Calculations on a (11-20)-oriented CrMoCN surface (P3m1, trigonal) (5.6 Å film) with PBE (remark: doubtful) yield a mean nearest-neighbor separation of 1.946 Å, a distance between the top and bottom atomic planes of the slab of 4.093 Å and a minimum nearest-neighbour distance of 1.852 Å. With r²SCAN, we obtain for a neutral La vacancy in LaYAl2O6 (R32) (40-atom cell) a calculated largest spacing between adjacent energy levels near the Fermi level of 5.133 eV and a calculated HOMO-LUMO gap of 0.000 eV. With HSEsol, we obtain for a freestanding sheet of PbSO3 a calculated band gap E_g of 4.94 eV. Calculations on the (100) surface of La4BiSb (I4mm) (7.0 Å film) with PET-MAD-S 1.6 (machine-learned potential) yield an E_surf of 0.87 J/m^2.